DFT results

Q: What does r²SCAN+rVV10 give for the reaction Si-O + NH3 → Si-NH2 + H-O of one molecule with one Si-O bond in Al₂SiO₅ in the amorphous state (single typical site, bond length 1.66 Å, target Si coordination: 4 O, leaving O coordination: 1 Si and 2 Al, angles to the bond at O: 106°, 116°) (remark: barely checked against measurements; a learned potential made the glass; other bonds change too; probably about 0.2 eV too low, to judge by coupled cluster on molecules; the search is unsure in glasses with a metal; the attacked bond doesn't fully break)?
A: The saddle-point energy (isolated molecule + pristine glass taken as zero) is 2.02 eV.

Q: What does rev-vdW-DF2//r²SCAN+rVV10 give for the reaction Ti(NMe2)4 → C8H23N4Ti* + H* (by C-H scission; Ti(NMe2)4 = tetrakis(dimethylamido)titanium) at a full inhibitor layer of acetylacetone (enol) (bound by Hacac → C5H7O2* + ½ H2; 2.5 per nm²) on clean Ru(0001) (1.57 nm² surface unit cell) (remark: not checked against measurements; the inhibitors move aside, over an unknown barrier)?
A: The saddle-point energy relative to the isolated reactants is 0.85 eV, the transition-state energy relative to the adsorbed state is 1.63 eV and the TS energy on the inhibited surface relative to that on the uninhibited surface, each at its best site is 3.49 eV.

Q: What does HSE06-D3(BJ)//r²SCAN+rVV10 give for the reaction C-H* + RuO4 → C-(RuO4·H)* at a full inhibitor layer of pivalic acid (bound by tBuCOOH + OH* → C5H9O2* + H2O; 0.7 per nm²) on methylated amorphous SiO2 (a model of SiOCH), with 2.8 Si-CH3 and 1.4 OH per nm² (1.45 nm² cell) (remark: not checked against measurements; one patch of a glass that a learned potential made; the slab may have a lower form)?
A: The saddle-point energy relative to the isolated reactants is 0.77 eV, the transition-state energy relative to the adsorbed state is 1.45 eV, the TS energy on the inhibited surface relative to that on the uninhibited surface, each at its best site is 0.18 eV and the ΔE, separated reactants → adsorbed products is -1.68 eV.

Q: What does rev-vdW-DF2//r²SCAN+rVV10 give for the reaction Ru(EtCp)(dmpd) → Ru(EtCp)* + dmpd* (Ru(EtCp)(dmpd) = (2,4-dimethylpentadienyl)(ethylcyclopentadienyl)ruthenium) at a full inhibitor layer of acetylacetone (enol) (bound by Hacac → C5H7O2* + ½ H2; 3.4 per nm²) on clean TiN(100) (1.78 nm² surface unit cell) (remark: not checked against measurements; a surface atom is drawn up, over an unknown barrier; from a constrained structure, not a true saddle; its electronic state is in doubt)?
A: The saddle-point energy relative to the isolated reactants is 6.72 eV, the transition-state energy relative to the adsorbed state is 7.23 eV and the TS energy on the inhibited surface relative to that on the uninhibited surface, each at its best site is 6.34 eV.